Zr5CdPb3 (P63/mcm), r2SCAN structure by HSE06 -> Sharvin conductance per unit area through the (0001) plane 0.479 ×10¹⁵ S/m², Sharvin conductance per unit area through the (10-10) plane 0.193 ×10¹⁵ S/m², Sharvin conductance per unit area through the (11-20) plane 0.197 ×10¹⁵ S/m², Sharvin conductance per unit area through the (10-11) plane 0.409 ×10¹⁵ S/m²
a free-standing (111) film of 5 cation layers cut from non-polar orthorhombic (Pbcn) ZrO2, indexed on a 5.0 × 5.6 × 5.2 Å cell, with 4 H2O taken up on each face per 48 Å² cell by r2SCAN on r2SCAN+rVV10 geometries (remark: not checked against measurements; the Pbcn crystal isn't quite a minimum; some molecules are loosely bound and turn easily; sensitive to the arrangement of H) -> size of the vacuum-level shift from one face to the other 0.00 eV
Si, Pt in an interstitial position (Pt_i), charge +1, spin 1/2, about C2h symmetry, nucleus: Pt with 6 Si at 2.38 to 2.43 Å, part of the defect, 2.38 Å from the atom with the most spin by HSE06 (remark: transition-metal guests' couplings missed their lab check; probably depends on the cell's size; the orbital term is left out, and may be large) -> axial component (A∥ − A_iso)/2 of the ¹⁹⁵Pt hyperfine tensor -32.0 MHz
AlF(ads) on Ir(111), slab cell with a surface area of 1.03 nm² by rev-vdW-DF2 (remark: lies above a mixture of thinner and denser layers in rev-vdW-DF2) -> electron work function at a surface coverage of 5.8 nm⁻² 5.42 eV, mean atoms-in-molecules (Bader) net charge per adsorbate at 5.8 per square nanometre 1.29 e, electron work function at a surface coverage of 9.7 nm⁻² 5.12 eV, mean atoms-in-molecules (Bader) net charge per adsorbate at 9.7 per square nanometre 1.29 e